{"compound": "ScCrF6(111) slab", "space_group": "#225", "system": "top layer a half-occupied layer of Cr, then 3 F, from the bulk band edges", "method": "r2SCAN+U", "ionization potential [eV]": 8.82}
{"compound": "ZnSe2O5", "space_group": "Pbcn", "system": "(001) surface, ending in Se over O", "method": "r²SCAN", "outer atoms move out from slab middle (Se) [Å]": -0.03}